Simulation summary

According to r²SCAN+rVV10, HNMe2 adsorbed on fluorinated rutile GeO2(110), with 5.6 terminal F and 5.6 bridging F per nm² (coverage 0.93 per nm², intact) (remark: the gap nearly closes, so it's sensitive to the cell and method) has a nonlocal dispersion term of the adsorption energy of -0.23 eV.